a C dangling bond (backed by three C, a C on a Si site of the top layer) with added O near the interface of SiO2 on the polar faces of 4H-SiC (model 4), 1.1 Å into the 4H-SiC from interface 1, the Si face, (0001), of 4H-SiC against SiO2 by TASK (remark: one site in one model; a lower structure may be missing; the defect moves or rebonds away from this site; its depth differs with its charge; the same calculation in HSE06 missed its lab check) => ε(0/-1) − E_VBM, 4H-SiC 1.35 eV